* reaction Ru(chd)(CO)3* + O* → Ru(chd)(CO)2* + CO2* on Ru(10-11), chd: 1,3-cyclohexadiene: harmonic transition-state theory on rev-vdW-DF2 (remark: this method missed its lab check on barriers; only an estimate, as no saddle converged) log10 of the forward rate constant in s⁻¹ (200 °C, per site at unit coverages) -4.3, log10 of the forward rate constant in s⁻¹ (300 °C, per site at unit coverages) -1.2, log10 of the forward rate constant in s⁻¹ (400 °C, per site at unit coverages) 1.0, log10 of the backward rate constant in s⁻¹ (300 °C, per site at unit coverages) 6.2
* elementary step MoOBr₃* + * → MoBr₃* + O* on Mo(110): harmonic transition-state theory on RPBE//rev-vdW-DF2 (remark: a reactant or product has no intact minimum; further bonds break past the saddle) log10 of the forward rate constant in s⁻¹ (200 °C) 5.8, log10 of the forward rate constant in s⁻¹ (300 °C) 7.0, log10 of the forward rate constant in s⁻¹ (400 °C) 7.8